{"compound": "α-cristobalite SiO2(101) with 4.9 single silanols per nm²", "system": "etch step (*CH2)(*O)2SiF + H(g) → (*CH2)(*O)SiHF + *O• (H• breaking the Si-O back bond, from the Si side; CH2 in place of one of the site's O neighbours), 1.63 nm² cell", "method": "RPBE//r²SCAN+rVV10", "remark": "r2SCAN+rVV10 missed its lab check on barriers; a lower path may exist; semilocal DFT tends to lower or remove radicals' barriers; the saddle may be that of another motion", "E(TS) − E(adsorbed reactants) [eV]": 1.76, "E_TS (relative to separated reactants) [eV]": 1.82, "reverse barrier [eV]": 0.03, "overall forward barrier (maximum energy rise between any two states in reaction order) [eV]": 1.82}
{"compound": "hydroxylated m-HfO2(001) with 7.6 bridging OH per nm²", "system": "reaction O-H* + O-GaMe2* → (O)2GaMe* + CH4 (later ligand exchange; following O-H* + GaMe3 → O-GaMe2* + CH4; the grafted Ga is bonded to two O of the surface), cell area 1.06 nm²", "method": "r²SCAN+rVV10", "remark": "this method missed its lab check on barriers; may be largely strain", "barrier height ΔE‡ [eV]": 1.58, "reverse activation barrier E_a,r with respect to the adsorbed products [eV]": 1.45}
{"compound": "β-Si3N4(0001) with NH2 and NH coverages of 6.0 and 6.0 nm⁻²", "system": "etch step (*N)Si(OH)3 + H2O(g) → *NH + Si(OH)4(g) (H2O breaking the last Si-N back bond, with a neighbouring group of the surface as the proton's relay; once the site has reacted with 2 H2O), cell area 1.50 nm²", "method": "HSE06-D3(BJ)//r²SCAN+rVV10 with a CCSD(T) cluster correction", "remark": "r2SCAN+rVV10 missed its lab check on barriers; a lower path may exist", "E(TS) − E(adsorbed reactants) [eV]": 1.94, "E_TS (relative to separated reactants) [eV]": 1.40, "reverse activation barrier with respect to the adsorbed final state [eV]": 2.56}
{"compound": "NH2- and H-passivated Si(100)-2×1 with one of each per dimer, lined up on opposite sides of the dimer row", "system": "reaction N-H* + AlCl3 → N-AlCl2* + HCl (first ligand exchange), cell area 1.18 nm²", "method": "rev-vdW-DF2//r²SCAN+rVV10", "remark": "r2SCAN+rVV10 missed its lab check on barriers; the saddle may be that of another motion", "E(TS) − E(adsorbed reactants) [eV]": 0.90, "energy of the transition state with respect to the infinitely separated reactants [eV]": -1.10, "ΔE‡_rev (from an intermediate) [eV]": 0.33, "overall kinetic barrier (largest E_later − E_earlier over all pairs of states, counting desorption) [eV]": 1.25}
{"compound": "germanium (100)-(2×1) whose dimers each hold one SH and one hydrogen, with all SH on the same side of the row", "system": "etch step (*Ge)2(*GeH)Ge(SH) + H2O(g) → (*Ge)2Ge(OH)(SH) + *GeH2 (H2O breaking the Ge-Ge dimer bond), site Ge starting with bonds to S at 2.26 Å and to Ge at 2.45, 2.46, 2.50 Å, 1.28 nm² cell", "method": "rev-vdW-DF2//r²SCAN+rVV10", "remark": "r2SCAN+rVV10 missed its lab check on barriers", "forward activation barrier starting from the adsorbed reactant [eV]": 1.16, "E_TS relative to the separated reactants [eV]": 0.79, "reverse barrier [eV]": 0.70}